Crystal & Symmetry & System & Theory & Remark & Result \\
\hline
CsAuCl3 & Pm-3m & r2SCAN structure & LAK + Boltzmann transport with a constant mean free path & the same calculation in r2SCAN missed its lab check; without dispersion, so weakly bound layers or chains may lie too far apart & 295 K ordinary Hall coeff. (low field, − for electrons, + for holes) 4.95 ×10⁻¹⁰ m³/C \\
SiClI3 adsorbed on Si-terminated Mo5Si3(110) & - & - & detailed balance with unit sticking on r2SCAN+rVV10//rev-vdW-DF2 & the same calculation in rev-vdW-DF2 missed its lab check on binding energies; some starts fell apart, so it may be short-lived & common logarithm of the desorption rate coefficient k$_{des}$ in s⁻¹ at 200 °C -7.6; common logarithm of the desorption rate coefficient k$_{des}$ in s⁻¹ at 300 °C -3.3; common logarithm of the desorption rate coefficient k$_{des}$ in s⁻¹ at 400 °C -0.2 \\
gaseous HfF4(thf) & - & name: tetrafluoro(tetrahydrofuran)hafnium & PBE0-D3(BJ)//ωB97X-D3(BJ) & not checked against measurements & IP_vert 10.96 eV; adiabatic ionization energy (cation is a weakly bound complex of fragments) 9.75 eV \\
F occupying the oxygen site in underdense a-InGaZnO$_4$ (ρ = 5.24 g cm⁻³) & - & mean over sites, Fermi level at the conduction band minimum, against ½F2 and ½O2 & HISS & a learned potential made the glass; not checked against measurements & defect formation energy, q = +1 -0.30 eV \\
[As(C$_2$O$_4$)(OH)] dissolved in water & - & trigonal pyramidal, singlet, ligand bound by 2 carboxyl O; ligand, in any protonation state: oxalate & B3LYP-D4/C-PCM with no outer waters & - & highest ν$_{harm}$ 3729 1/cm \\
CuAu-ordered Ga$_{0.5}$Al$_{0.5}$As & - & titanium on the aluminum site, an ordered alloy, in the growth that favours it most, with chemical potentials relative to the elements of -1.32 eV for Ti and -0.44 eV for Al & r2SCAN with HSE06 band edges & not checked against measurements & E$_f$(q = +1, E$_F$ = E$_{VBM}$) 0.91 eV; E$_f$(q = 0, E$_F$ = E$_{VBM}$) 1.67 eV; E$_f$(q = -1, E$_F$ = E$_{VBM}$) 3.16 eV; E$_f$(q = -2, E$_F$ = E$_{VBM}$) 5.82 eV; formation energy for E$_F$ in the middle of the band gap 1.67 eV \\
bixbyite Sc$_2$O$_3$ & - & magnesium on the scandium site, on the 24d site with 6 O neighbours at a mean 2.12 Å & DD-RSH-CAM & the host's gap may be too wide; this method missed its lab check & (+3/+1) charge transition level above the VBM 0.98 eV; (+3/+1) charge transition level below the CBM 6.30 eV; (+1/-1) charge transition level above the VBM 1.92 eV; (+1/-1) charge transition level below the CBM 5.35 eV \\
hydroxylated α-Al2O3(0001), with 15.3 bridging OH per nm² & - & F atom (in a molecule with no bond to the surface; bonded to C; one of 6 alike) of intact adsorbed hexafluoroacetylacetone (enol), coverage 0.73 per nm² & HSE06 ΔSCF on r2SCAN+rVV10 geometries & its lab check passed, but had no case like this; at best metastable, as a reacted form is lower; less sure, as electrons probably drifted into a level that the hole pulls down & F 1s BE (vs. E$_{vac}$ of the adsorbate-free surface, one-point calibration to experiment) 693.56 eV \\
SiHMe3 adsorbed on bare cubic TaN(100), distorted & - & coverage 0.65 per nm², intact & vdW-DF2 & the same calculation in r2SCAN+rVV10 missed its lab check; the thin slab distorts; the surface is metastable, as it has a lower form; at best metastable, as a reacted form is lower in r2SCAN+rVV10 & adsorption energy E$_{ads}$ (negative = exothermic) -0.65 eV \\
β-Si$_3$N$_4$(0001) slab capped with 6.0 NH$_2$/nm² and 6.0 NH/nm² & - & etch step (*N)2(*NH)Ge(NH2) + HF(g) → (*N)2(*NH)GeF + NH3(g) (HF replacing NH2; Ge in place of the reacting Si atom), 1.50 nm² cell & rev-vdW-DF2//r2SCAN+rVV10 & r2SCAN+rVV10 missed its lab check on barriers; a higher saddle may lie on the way; the saddle covers only a later part of the step; the saddle covers only part of the step & reverse activation energy relative to the adsorbed products 1.08 eV \\
wurtzite-type AlN with gallium substituted on 83.3% of the cation sites & - & stress-free, one quasi-random Ga40Al8N48 cell & r2SCAN+rVV10 & - & average Bader charge of Ga 1.67 e; average Bader charge of Al 2.50 e; average Bader charge of N -1.80 e \\
amorphous WO3 with 4.1 OH per nm² (a model of tungsten's native oxide) & - & reaction HfCp(OMe)3 → Hf(C5H5)(OMe)2* + OMe* (HfCp(OMe)3 = (cyclopentadienyl)trimethoxohafnium), 1.46 nm² cell, gas at 10 Pa & transition-state theory on ωB97M-V//r2SCAN+rVV10 & r2SCAN+rVV10 missed its lab check on sticking probabilities; a lower path may exist; a structure isn't fully relaxed; one patch of a glass that a learned potential made; other bonds change too; the adsorbed molecule has a nearly broken bond; the product can fall back, so it assumes a further step that takes 1 s; with estimated vibrations & log10(r$_{net}$ / s⁻¹) per site at 150 °C, competing reactions neglected -4.5; log10(r$_{net}$ / s⁻¹) per site at 250 °C, competing reactions neglected -4.6; log10(r$_{net}$ / s⁻¹) per site at 350 °C, competing reactions neglected -6.8; log10(r$_{net}$ / s⁻¹) per site at 450 °C, competing reactions neglected -8.5 \\
monoclinic HfO$_2$ & No. 14 & magnesium on the hafnium site neighboring an oxygen vacancy defect, charge 0, on the O site with 3 Hf at 2.04 to 2.14 Å, atom: O with 2 Hf at 2.01 to 2.09 Å and 1 Mg at 2.05 Å, 2.1 Å from the defect & r2SCAN & - & ground-state q$_{Bader}$(O) -1.34 e; change in O Bader charge relative to the perfect crystal -0.05 e \\
amorphous In-Ga-Zn-O (In:Ga:Zn = 5:1:6) & - & O atom (bonded to 1 In and 2 Zn; to 2 In and 2 Zn without the defect; 2.61 Å from the defect) at an O vacancy holding one H (charge -1; as H on metal; the missing O was bonded to 4 In; nearest metals In at 1.7 Å, In at 2.2 Å, In at 2.3 Å, In at 2.6 Å and In at 3.7 Å) & LAK on r2SCAN geometries & such values missed their lab check; a learned potential made the glass; it may ionize in a larger cell; metals trap two of the electrons, and in HSE06 such forms are almost never as stable as charge +1 & ¹⁷O NMR quadrupolar coupling parameter C_Q 4.34 MHz \\
amorphous-phase In$_2$O$_3$ & - & H atom (of a hydroxyl; nearest O at 0.989 and 1.69 Å; its O has In at 2.20 Å (which has 6 O), In at 2.21 Å (5 O), In at 2.36 Å (5 O)) at interstitial H (charge -1; as a hydroxyl; nearest metals In at 2.2 Å, In at 2.4 Å, In at 2.5 Å, In at 3.0 Å and In at 3.4 Å) & LAK on r2SCAN geometries & such values missed their lab check, which had only other elements; a learned potential made the glass; it may ionize in a larger cell; metals trap two of the electrons, and in HSE06 such forms are almost never as stable as charge +1 & C_Q(²H) 0.221 MHz; asymmetry parameter of the nuclear quadrupole interaction 0.06 \\
amorphous SiO$_2$ (low density) & - & one NH3 molecule & transition-state theory on r2SCAN on r2SCAN+rVV10 geometries & not checked against measurements; the glass is a bond-switching model; may hold only below about 10^2 Pa; uncertain by an order of magnitude or more; a real film may be far more permeable; in some cells the top is approximate, as no saddle converged, or what the saddle joins is unconfirmed, or a lower path may be missing, or one of the path's saddles is unconfirmed, so the barrier may be too low & log10 permeability in mol/(m s Pa) at 25 °C (dilute-gas limit, median of 5 cells) -16.0 \\